DFT results

[one-shot HSE06 on r2SCAN+rVV10 orbitals and geometries] unsupported (100) nanosheet comprising 6 cationic layers of orthorhombic Pca21-HfO₂, polar axis c, with 2 × (O replaced by NH) on each face per 25 Å² cell (remark: not checked against measurements; sensitive to the arrangement of H; the k-mesh can miss a band edge): IP (average of both sides) = 6.01 eV, electron affinity averaged over both surfaces = 1.58 eV, computed band gap (counting any surface states) = 4.44 eV